DFT results

vdW-DF3-opt1 predicts that ZrRhPdCu in Pmmm has a formation energy from the elements of -0.66 eV per atom.

HSE gives Ba2FeCd in R3m a calculated Eg of 0.00 eV.

HSE predicts that BaVNiAs2 in I-4m2 (on the lattice of BaVNiP2) has a density of states within about 0.2 eV of the Fermi energy of 0.154 states/eV per atom, a spin polarization ratio near the Fermi energy of 10.45 % and a largest atomic spin magnetic moment of 1.805 μ_B.

MACE-MPA-0 (machine-learned potential) predicts that Cs4Cu3Ag in Pmm2 has a formation energy from the elements of 0.27 eV per atom.

rev-vdW-DF2 predicts that PtTe2 (platinum ditelluride) in P-3m1 (biaxial ε∥ = -1.6%, (0001) plane) has a lowest optical phonon frequency at Γ (imaginary shown as negative) of 110.6 cm-1.

r²SCAN gives CsRb3K2As2 in P3m1 (uniaxial strain ε = -2% along [0001]) a volume of 41.1 A^3/atom.

HSE gives Cs2ZnCl4 (cesium tetrachlorozincate) in I4/mmm (remark: without LO-TO splitting) an ω_max(Γ) of 231 cm-1.

PBEsol+U gives MgZn7SSe7 in P3m1 a mh* (harmonic average over directions) of 0.372 m₀.

MS0 gives AgHg2ScSe3S in Cm a calculated direct gap Eg,dir of 0.959 eV.

As measured, GaTe (monoclinic, C2/m) has a band gap of 1.7 eV. rVV10 predicts that GaTe (gallium telluride) in Cm has a calculated Eg of 0.00 eV.

HSE predicts that HgGe2Sn2Te5 in Imm2 has a volume of 29.2 A^3/atom.

MACE-MPA-0 (machine-learned potential) predicts that LiLuSTe in P3m1 has a formation energy from the elements of -1.55 eV per atom.